Computed values

1. CsTl$_{2}$Zn$_{2}$Cl$_{7}$ (R32, No. 155): r2SCAN+SOC hole-band spin splitting 6 meV, linear spin-splitting coefficient for holes 0.08 eV Å, CB spin splitting 11 meV
2. Au$_{4}$GaSb (P-1, No. 2): r²SCAN lightness in the CIE L*a*b* color space 90, CIELAB a* 0.00, b* coordinate in CIELAB colour space 2, chroma C* 2
3. Ni2SnP (Pnma): r²SCAN shear modulus G 60.7 GPa, Young's modulus E 159 GPa, Poisson's ratio σ 0.31, mass density 7.65 g/cc, bulk modulus −V(∂P/∂V) 139 GPa, universal anisotropy index A^U 0.90
4. MgSc2Se4 (I-42d): r²SCAN first-neighbor distance r(Mg–Se) 2.60 Å, first-neighbor distance r(Sc–Se) 2.68 Å
5. Li$_{2}$Cu$_{2}$(SO$_{4}$)$_{3}$ (C2/c, No. 15): r2SCAN+U per-atom electron population of the occupied Cu(3d) states 9.2, occupied Cu 3d band center relative to the valence band maximum -3.25 eV, per-atom electron population of the occupied S(3p) states 1.2, occupied S 3p band center relative to the valence band maximum -6.46 eV, per-atom electron population of the occupied O(2p) states 5.0, occupied O 2p band center relative to the valence band maximum -3.24 eV
6. Ba$_{3}$NiRuSbO$_{9}$ (P-3m1, No. 164): r2SCAN+U V$_{zz}$(Ru) -0.84 ×10²¹ V/m², η$_{Q}$(Ru) 0.35, modulus of the ruthenium nuclear quadrupole coupling e²Qq/h 9.29 MHz, highest-frequency Ru NQR line 2.72 MHz, V$_{zz}$(Sb) 0.97 ×10²¹ V/m², η$_{Q}$(Sb) 0.61
7. Ce$_{2}$NBr$_{3}$ (I4$_{1}$/a, No. 88): r2SCAN+U conduction-band density-of-states effective mass 21 mₑ, effective density of states at the conduction band edge at 300 K 2.5e+21 per cm³, separation between the lowest conduction band and the next one of the same spin 0.00 eV, m$_{h}$* (DOS) 34 mₑ, effective density of states for holes at T = 300 K 5.1e+21 per cm³, energy separation to the next valence band of the same spin 0.00 eV
8. K$_{2}$Ni$_{3}$Se$_{4}$ (Fmmm, No. 69): r2SCAN shifted to the HSE06 gap calculated energy difference ΔE (absorption onset minus band gap) 0.47 eV, direct absorption onset at α = 10 μm⁻¹ 2.48 eV, direct optical absorption coefficient α at λ = 589 nm 1.2 per μm, limiting efficiency of a 0.5-micrometre-thick solar cell based on the direct absorption spectrum 16.1 %
9. Li$_{2}$AgUCl$_{8}$ (P-1, No. 2): r2SCAN+U average QTAIM atomic volume of Li 3.8 Å^3, average QTAIM atomic volume of Ag 22.8 Å^3, average QTAIM atomic volume of U 17.4 Å^3, average QTAIM atomic volume of Cl 34.4 Å^3
10. La$_{8}$Bi$_{3}$SbTe$_{4}$ (R-3m, No. 166): r2SCAN+rVV10 imaginary part of the interband dielectric function at 3 eV 9.3, imaginary part of the interband dielectric function at 5 eV 10
11. Si$_{7}$C (P-43m, No. 215): r²SCAN bulk elastic modulus 113 GPa
12. Cs$_{3}$Cr$_{2}$Br$_{7}$ (I4/mmm, No. 139): HSE calculated minimum direct energy gap 0.79 eV
13. Rh3Sn (P63/mmc): r²SCAN average QTAIM atomic volume of Rh 15.4 Å^3, average QTAIM atomic volume of Sn 14.3 Å^3
14. Sc$_{2}$Ni$_{15}$Cu$_{2}$ (R-3m, No. 166): r²SCAN V$_{zz}$(Sc) 2.15 ×10²¹ V/m², η$_{Q}$(Sc) 0.00, modulus of the scandium nuclear quadrupole coupling e²Qq/h 11.4 MHz, highest-frequency Sc NQR line 2.45 MHz, V$_{zz}$(Cu) 2.18 ×10²¹ V/m², η$_{Q}$(Cu) 0.00
15. Ba$_{3}$Al$_{2}$Ge$_{4}$ (C2/m, No. 12): r²SCAN average QTAIM atomic volume of Ba 29.3 Å^3, average QTAIM atomic volume of Al 12.4 Å^3, average QTAIM atomic volume of Ge 37.8 Å^3
16. ordered Cu$_{2}$In$_{0.5}$Al$_{0.5}$ (F-43m, No. 216): r²SCAN orbital-resolved DOS at E$_{F}$ for Cu 3d (eV⁻¹ per Cu atom) 0.086, orbital-resolved DOS at E$_{F}$ for In 5s (eV⁻¹ per In atom) 0.044, orbital-resolved DOS at E$_{F}$ for In 5p (eV⁻¹ per In atom) 0.30, orbital-resolved DOS at E$_{F}$ for Al 3p (eV⁻¹ per Al atom) 0.28